Simulation summary

Q: What does PBEsol on HSE06 geometries give for rhenium replacing aluminum (Re_Al) in corundum (Al₂O₃) (charge +2, spin 1, about C1 symmetry, nucleus: Al with 6 O at 1.84 to 1.96 Å, 3.33 Å from the atom with the most spin, the higher in axial coupling's size of 2 such)?
A: The ²⁷Al CQ is -1.78 MHz and the Voronoi atomic spin population ρ is 0.008 electrons.

Task: estimate the HSE06 hybrid DFT result for Sc on Al's site next to Zr on Al's site in wurtzite AlN (P63mc) (charge -1, spin 1, about Cs symmetry, nucleus: Al with 4 N at 1.84 to 1.90 Å, 3.19 Å from the atom with the most spin, mean of 2 alike).
Answer: ²⁷Al CQ -3.01 MHz, quadrupolar asymmetry parameter ηQ 0.89, Voronoi atomic spin population ρ 0.007 electrons, atomic s spin population ρs (PAW sphere) 0.001 electrons and l = 1 component of the spin population in the atom's PAW sphere 0.002 electrons